DFT results

| Formula | Method | Result |
|---|---|---|
| adsorbed cyclo[CH₂CH₂CH₂CH₂CH₂] on the Al-terminated RuAl(100) surface | rev-vdW-DF2 | length of the longest C-C bond within the adsorbed species 1.55 Å |
| Sc(CH₃CH(CH₂)CH₃)Cl₂(ads) on Al₃Sc(111) (Al/Sc termination) | rev-vdW-DF2 | length of the longest C-C bond within the adsorbed species 1.54 Å; Sc–H bond length in the adsorbate 2.22 Å; maximum Sc-Cl bond length within the adsorbate 2.55 Å |